{"compound": "RbInGa2Br8", "space_group": "P-3, No. 147", "method": "r2SCAN + SOC", "hole-band spin splitting [meV]": 0.00, "valence-band spin-splitting coefficient α [eV Å]": 0.00, "spin splitting of the conduction band [meV]": 0.00, "spin-splitting parameter α of the conduction band [eV Å]": 0.00}
{"compound": "Cs2Pd3Te4", "space_group": "Fmmm, No. 69", "method": "r2SCAN+rVV10", "per-atom electron population of the occupied Cs(5p) states": 6.0, "mean energy of the filled cesium 5p states measured from the valence band edge [eV]": -9.11, "per-atom electron population of the occupied Pd(4d) states": 9.3, "mean energy of the filled palladium 4d states measured from the valence band edge [eV]": -2.74, "per-atom electron population of the occupied Te(5s) states": 1.8, "mean energy of the filled tellurium 5s states measured from the valence band edge [eV]": -11.29}
{"compound": "LaFe2AmO6", "space_group": "Pmn21", "method": "r2SCAN+U", "Fe-projected spin moment magnitude from a calculation with spin-orbit coupling [μB]": 3.91, "Am-projected spin moment magnitude from a calculation with spin-orbit coupling [μB]": 5.23, "total spin magnetic moment with spin-orbit coupling [μB per formula unit]": 5.83}
{"compound": "ThZn2", "space_group": "P6/mmm, No. 191", "method": "r²SCAN", "EFG tensor eigenvalue V_zz for Th [×10²¹ V/m²]": 11.1, "(V_xx − V_yy)/V_zz at the Th site": 0.00, "magnitude of C_Q(Th) [MHz]": 831, "position of the highest-frequency peak in the thorium NQR spectrum [MHz]": 249, "EFG tensor eigenvalue V_zz for Zn [×10²¹ V/m²]": 4.91, "(V_xx − V_yy)/V_zz at the Zn site": 0.00}
{"compound": "Mg4NF5", "space_group": "C2/m, No. 12", "method": "r²SCAN", "electron density-of-states effective mass [m_e]": 0.47, "effective DOS N_c (T = 300 K) [cm^-3]": 8.1e+18, "spacing of the two lowest CBs [eV]": 3.23, "hole eff. mass [m_e]": 1.1, "hole DOS mass m_dh [m_e]": 8.7, "effective density of states in the valence band at room temperature [cm^-3]": 6.4e+20}
{"compound": "NiPt3Ge2", "space_group": "Ibam, No. 72", "method": "r²SCAN", "V/N [Å^3/atom]": 15}
{"compound": "KScH2As2O8", "space_group": "C2/c, No. 15", "method": "HSE06", "calculated direct gap E_g^dir [eV]": 6.22, "calculated band gap in the presence of spin-orbit coupling [eV]": 6.15}
{"compound": "V3(PO4)2", "space_group": "P21/c", "method": "r2SCAN+U", "electron density-of-states effective mass [m_e]": 0.57, "effective DOS N_c (T = 300 K) [cm^-3]": 1.1e+19, "energy offset of the next same-spin conduction band [eV]": 0.42, "hole DOS mass m_dh [m_e]": 30, "effective density of states in the valence band at room temperature [cm^-3]": 4.1e+21, "splitting between the top valence band and the next same-spin band [eV]": 0.00}
{"compound": "Sc2Mn2Ni15", "space_group": "R-3m, No. 166", "method": "r²SCAN", "V/N [Å^3/atom]": 12}
{"compound": "CaTi2O5", "space_group": "Pbam, No. 55", "method": "HSE06", "calculated direct gap E_g^dir [eV]": 4.35, "calculated band gap in the presence of spin-orbit coupling [eV]": 4.29}
{"compound": "Ba2OsO5(OH)", "space_group": "Cm, No. 8", "method": "r²SCAN", "Bader partial charge averaged over Ba sites [e]": 1.64, "Bader partial charge averaged over Os sites [e]": 2.69, "Bader partial charge averaged over O sites [e]": -1.09, "Bader partial charge averaged over H sites [e]": 0.58}
{"compound": "Sr2NiSi3", "space_group": "Fmmm, No. 69", "method": "r²SCAN", "wavelength at the reflectance minimum [nm]": 480, "reflectivity at the dip [%]": 33}
{"compound": "CaPd3V4O12", "space_group": "R-3, No. 148", "method": "HSE06", "calculated VBM–CBM gap [eV]": 1.2}
{"compound": "Sc3NbMn8", "space_group": "P1, No. 1", "method": "r²SCAN", "EFG tensor eigenvalue V_zz for Nb [×10²¹ V/m²]": 1.22, "(V_xx − V_yy)/V_zz at the Nb site": 0.89, "magnitude of C_Q(Nb) [MHz]": 9.44, "position of the highest-frequency peak in the niobium NQR spectrum [MHz]": 1.47}
{"compound": "Rb8OBr3Cl3", "space_group": "R-3m, No. 166", "method": "r2SCAN+rVV10", "in-plane (ab) electron effective mass [m_e]": 0.52, "electron m* (∥ c) [m_e]": 0.54}
{"compound": "BaAuSb", "space_group": "P-6m2, No. 187", "method": "r2SCAN+rVV10", "avg. Bader vol. (Ba) [Å3]": 27.8, "avg. Bader vol. (Au) [Å3]": 30.9, "avg. Bader vol. (Sb) [Å3]": 33.6}
{"compound": "tetrarooseveltite (BiAsO4)", "method": "r²SCAN", "bulk modulus K [GPa]": 143}
{"compound": "Y2RuAl4Ge2", "space_group": "I4/mmm, No. 139", "method": "r²SCAN", "V/N [Å^3/atom]": 19}
{"compound": "Hf4CoNiAs2", "space_group": "Pm, No. 6", "method": "r²SCAN", "per-atom electron population of the occupied As(4s) states": 1.5, "normalized first moment of the occupied As 4s projected density of states about E_F [eV]": -12.35, "per-atom electron population of the occupied As(4p) states": 3.8, "normalized first moment of the occupied As 4p projected density of states about E_F [eV]": -4.46}
{"compound": "LaMg2Zn2Ga2", "space_group": "R-3m, No. 166", "method": "r²SCAN", "average imaginary part of the interband relative permittivity (800–2500 nm)": 23}
{"compound": "NiH", "space_group": "Fm-3m, No. 225", "method": "r²SCAN", "V/N [Å^3/atom]": 6}
{"compound": "Sr6In2O", "space_group": "Fm-3m, No. 225", "method": "r²SCAN", "ε′(633 nm)": -0.08, "ε_2 at 633 nm": 13}
{"compound": "Sr2MgPt4As3", "space_group": "P-4m2, No. 115", "method": "r²SCAN", "ε′(633 nm)": -1.9, "ε_2 at 633 nm": 13}
{"compound": "Bi3ScO6", "space_group": "P21/c", "method": "r²SCAN", "Pugh's ratio B/G": 2.31, "longitudinal speed of sound [km/s]": 4.80, "transverse sound velocity [km/s]": 2.52, "mean sound speed [km/s]": 2.81, "Θ_D [K]": 343, "minimum lattice thermal conductivity [W/m-K]": 0.91}
{"compound": "CsTl4Sb2", "space_group": "Cmmm, No. 65", "method": "r2SCAN+rVV10", "DOS(E_F) (with SOC) [per eV per atom]": 0.37}
{"compound": "Ba2NiN2", "space_group": "I4/mmm, No. 139", "method": "r²SCAN", "splitting between the top valence band and the next same-spin band [eV]": 0.01}
{"compound": "CaAl5", "space_group": "P6/mmm, No. 191", "method": "r²SCAN", "Fermi-level density of states [per eV per atom]": 0.36}
{"compound": "LaZn3As3", "space_group": "R-3", "method": "r²SCAN", "magnitude of C_Q(Zn) [MHz]": 3.43, "position of the highest-frequency peak in the zinc NQR spectrum [MHz]": 0.945, "EFG tensor eigenvalue V_zz for As [×10²¹ V/m²]": 4.64, "(V_xx − V_yy)/V_zz at the As site": 0.25, "magnitude of C_Q(As) [MHz]": 34.9, "position of the highest-frequency peak in the arsenic NQR spectrum [MHz]": 17.6}
{"compound": "K2Zn3O4", "space_group": "C2/c", "method": "r²SCAN", "stiffness matrix element C11 [GPa]": 91.5, "stiffness matrix element C12 [GPa]": 30.8, "stiffness matrix element C13 [GPa]": 39.4, "stiffness matrix element C22 [GPa]": 98.8, "stiffness matrix element C23 [GPa]": 52.5, "stiffness matrix element C33 [GPa]": 119}
{"compound": "MoFe4Ru", "space_group": "F-43m, No. 216", "method": "r²SCAN", "on-site magnetic moment m_Mo [μB]": -0.79, "on-site magnetic moment m_Fe [μB]": 2.61, "on-site magnetic moment m_Ru [μB]": 0.87}
{"compound": "SrEu2Ti2O7", "space_group": "I4/mmm, No. 139", "method": "r²SCAN", "electron density-of-states effective mass [m_e]": 4.6, "effective DOS N_c (T = 300 K) [cm^-3]": 2.5e+20, "energy offset of the next same-spin conduction band [eV]": 0.00, "hole eff. mass [m_e]": 35, "hole DOS mass m_dh [m_e]": 24, "effective density of states in the valence band at room temperature [cm^-3]": 2.9e+21}
{"compound": "Cs2NpBr6", "space_group": "Fm-3m, No. 225", "method": "r2SCAN+U", "avg. Bader vol. (Cs) [Å3]": 40.8, "avg. Bader vol. (Np) [Å3]": 19.3, "avg. Bader vol. (Br) [Å3]": 41.3}